Computed values

Within r2SCAN+D4, In2Po5 (C2/m) is found to have a computed VBM–CBM gap of 0.52 eV.

Within r²SCAN, Be2Hf intermetallic (Cmmm) is found to have a V/N of 13.1 Å³/atom.

Within r²SCAN, LuScNi2Ga4 intermetallic (Amm2) is found to have a bulk modulus B0 of 115 GPa.

The (10-10) facet of magnesium hafnium arsenide MgHfAs2 (R-3m) (t_film = 6.6 Å) was studied in LDA, where its electronic density of states near the Fermi level (within about 0.2 eV) equals 0.413 states/eV per atom.

Within HSE06, the copper cadmium indium sulfide CuCd2InS4 (I-42m) is found to have a hole effective mass (harmonic mean over directions) of 0.519 mₑ.

Within rVV10, a 2D sheet of HfZrSe3Te (C2/m) (layer count 3) (remark: doubtful: the cells may differ in a second way, such as a distortion that only some of them made, so their differences needn't come from the stated change) is found to have a CBM depth below vacuum of 5.24 eV.

Within HSE06, the (100) facet of strontium calcium zinc phosphide SrCaZnP2 (Cmc2_1) (t_film = 8.2 Å) is found to have a computed direct band gap of 1.384 eV.

Within PBEsol, the lithium tungsten fluoride LiWF6 (Fm-3m) is found to have an electronic density of states near the Fermi level (within about 0.4 eV) of 0.978 states/eV per atom.

Within HSE06, the titanium vanadium oxide TiV7O16 (P1) (remark: doubtful: it includes the strain energy of another functional's geometry) is found to have a formation energy of -2.66 eV per atom.

Si substituting for Ge in Hf4GeC2Bi (P-6m2) (1 in 4) was studied in vdW-DF3-opt1, where its electronic density of states near the Fermi level (within about 0.4 eV) equals 0.425 states/eV per atom.

Within r²SCAN, the (100) facet of HfNb6Mo2 intermetallic (C2/m) (t_film = 9.8 Å) is found to have a work function of 3.81 eV.

Within optPBE-vdW, the potassium sodium lanthanum iodide KNa2LaI6 (R3) is found to have a formation energy of -1.74 eV per atom.

Within HSE03, the silver manganese fluoride Ag3MnF7 (Cm) is found to have a magnetic moment of 0.27 μB/atom.

Within r²SCAN, a Ge atom occupying a Se lattice site in wurtzite magnesium selenide (1 out of 24) is found to have a computed largest energy gap near the Fermi level of 1.082 eV and a computed electronic gap between occupied and empty levels of 0.000 eV. Measurements on undoped MgSe (zinc blende, F-43m) find a band gap of 4.05 eV (300 K).

A Se atom occupying a Te lattice site (site 1 of 2) in Y8Bi3SbTe4 (R-3m) (1 out of 8) was studied in PBEsol, where its substitution energy E_sub equals -0.58 eV.

A slab cut parallel to the (100) plane of BaMgAu2Zn intermetallic (ca. 9 Å thick, outermost gold exchanged for cadmium) was studied in r²SCAN, where its electronic density of states near the Fermi level (within about 0.2 eV) equals 0.639 states/eV per atom.